Calculated properties

Formula	Symmetry	Method	Density of states within about 0.4 eV of the Fermi energy [states/eV per atom]
TlYbS2	No. 166	r²SCAN	0.498
WC-type MoC	-	HSEsol	0.162